{"formula": "2×1 reconstruction of the clean Ge(001) surface", "case": "reaction SbH3(g) → SbH2* + H* (dissociative adsorption; SbH2 goes to the Ge atom and H to the Sn atom) at neighbouring atoms of two dimers in one row (bare Ge and bare Sn), 2.56 nm² supercell", "xc": "r2SCAN+rVV10", "R(Sb-Ge) in the transition-state geometry, new bond [Å]": 2.64, "R(H-Sn) in the transition-state geometry, new bond [Å]": 2.05, "transition-state interatomic distance of the Sb–H bond broken in the reaction [Å]": 1.98, "lower bound on ν_imag at the transition state [cm-1]": 597}